DFT results

- single Co atom adsorbed on Mo(211): transition-state theory on PBEsol with r2SCAN+rVV10's prefactor (remark: the same calculation in r2SCAN+rVV10 missed its lab check on barriers; functionals disagree on its spin) k_hop per path along the easiest direction (T = 25 °C) 710 s⁻¹, k_hop per path along the easiest direction (T = 100 °C) 58000 s⁻¹, k_hop per path along the easiest direction (T = 250 °C) 8.6e+06 s⁻¹, k_hop per path along the easiest direction (T = 400 °C) 1.4e+08 s⁻¹
- hydroxylated m-HfO2(001) surface with 7.6 nm⁻² of bridging OH, reaction O-Zr(C5H5)(NMe2)2* + H2O → O-Zr(C5H5)(NMe2)(OH)* + HNMe2 (co-reactant's ligand exchange; following O-H* + ZrCp(NMe2)3 → O-Zr(C5H5)(NMe2)2* + HNMe2; the grafted Zr is bonded to two O and one OH of the surface), calculated in a cell of 1.06 square nanometers: HSE06-D3(BJ)//r2SCAN+rVV10 vacuum-referenced LUMO level of the slab after the step and desorption of any gaseous product -1.82 eV
- bixbyite In2O3, substitutional La on the In site (La_In), C2 site of the In sublattice, net charge +2, 1x10^20 defects per cm^3, ignoring scattering by free electrons and holes: HSE06 (partly with r2SCAN force constants) + T-matrix and Boltzmann transport (remark: the same calculation in r2SCAN missed its lab check on dopants that give free carriers; the defect's scattering is probably a little low) κ_lat(200 K) 12.0 W/m·K, κ_lat(400 K) 6.77 W/m·K, κ_lat(600 K) 5.01 W/m·K
- cubic Y2O3, Y vacancy adjacent to substitutional N on the O site (V_Y–N_O), charge -3, spin 1/2, on the Y site with 6 O at a mean 2.28 Å, about C1 symmetry, nucleus: Y with 5 O at 2.12 to 2.40 Å and 1 N at 2.31 Å, 2.31 Å from the atom with the most spin: PBEsol on HSE06 geometries spin density integrated over the atom's Voronoi cell 0.009 electrons
- aqueous oxidation of the Si-H bond of SiH2(NH2)-H (a cluster model of hydrogen-rich nitride or polysilazane) by peracetic acid, with 3 extra water molecules treated explicitly, 1 mol L⁻¹ etchant, oxidation via a multistep mechanism: PBE0-D3(BJ)/SMD//B3LYP-D4 (remark: this method missed its lab check; the change with temperature is unreliable; probably overstates the barrier, as another protonated group would leave first) log₁₀(k_TST/s⁻¹) per bond (80 °C, [etchant] = 1 M) 5.5
- Si(100)-(2×1) with two F atoms per dimer, one at each end, F atom (in F4S, which has no bond to the surface; bonded to S; F-S 1.55 Å; one of 2 alike) of reacted SF6 (split into F4S (with no bond to the surface) and 2 × F (on Si)), surface coverage 0.85 nm⁻²: PBEsol ΔSCF on r2SCAN+rVV10 geometries (remark: not checked against measurements; other products may be lower; less sure, as electrons probably drifted into a level that the hole pulls down) F 1s core-electron binding energy shift (ΔCEBE) relative to F bound to S in an isolated SF6 molecule -0.68 eV
- Cl loss from SiHCl3* to form SiHCl2* and Cl* on the Si-terminated (112) facet of tetragonal-phase WSi2 already carrying 14.5 Si adatoms per nm², 1.24 nm² of surface per periodic cell: harmonic transition-state theory on r2SCAN+rVV10//rev-vdW-DF2 (remark: the same calculation in rev-vdW-DF2 missed its lab check on clean surfaces' barriers; an adsorbed state may be short-lived; the search may have missed a lower arrangement of the layer; the saddle is mainly another motion than the bond's breaking) log10 of the rate constant of the forward reaction in s⁻¹ at 200 °C 7.5, log10 of the rate constant of the forward reaction in s⁻¹ at 300 °C 8.3, log10 of the rate constant of the forward reaction in s⁻¹ at 400 °C 8.9
- argutite (GeO2), substitutional vanadium on the Ge site, charge 0, spin 1/2, about D2h symmetry, nucleus: V with 6 O at 1.91 to 1.92 Å, part of the defect and with the most spin: r2SCAN on HSE06 geometries (remark: not checked against measurements) eQV_zz/h (⁵¹V) -9.75 MHz
- amorphous 3:1:2 indium-gallium-zinc oxide, Zn atom (bonded to 6 O; 3.58 Å from the defect) at an O vacancy (charge 0; the missing O was bonded to 1 In and 2 Zn; nearest metals Zn at 1.7 Å, Zn at 1.8 Å, In at 1.8 Å, In at 3.2 Å and Ga at 3.5 Å): r²SCAN (remark: such values missed their lab check; a learned potential made the glass) ⁶⁷Zn quadrupolar coupling constant C_Q 12.0 MHz, EFG asymmetry parameter η 0.27
- rutile TiO2, interstitial H (H_i), total magnetic moment 0 μB for q = +1 and 1 μB for q = 0: DD-r2SCAN (remark: depends on the cell's size; such values missed their lab check) Franck–Condon relaxation energy in charge state +1 after a vertical transition from charge state 0 0.89 eV, mean number of phonons emitted (Huang–Rhys factor) on relaxing in charge state +1 from the charge 0 geometry 22, effective mode energy in charge state +1, one-dimensional +1/0 configuration coordinate 33 meV, effective mode energy in charge state 0, one-dimensional +1/0 configuration coordinate 29 meV
- CH2NCH(a) → CH2(a) + HCN(a) at the Al-terminated Ni2Al3(10-11) surface: optB88-vdW//rev-vdW-DF2 (remark: not checked against measurements) reaction energy with each species adsorbed separately -0.92 eV
- product-side complex in the gas-phase protolytic ligand exchange RhCl(CO)2 + HBr → RhBr(CO)2 + HCl, spin-zero state: PBE0-D3(BJ)//ωB97X-D3(BJ) (remark: not checked against measurements) enthalpy at 298 K with respect to the infinitely separated reactants -96.9 kJ/mol